compound	method	remark	d_min(adatom–P) at the lowest-energy adsorption site [Å]	z_ad − z_top(clean) at the lowest-energy site [Å]	QTAIM (Bader) charge at the minimum-energy site [e]	Hirshfeld spin moment (absolute value) of the adsorbed atom at its global-minimum adsorption site [μ_B]
single Si atom adsorbed on clean InP(110)	r2SCAN+rVV10	the adatom is metastable, as it's lower once it enters or rearranges the surface	2.24	1.00	0.37	0.00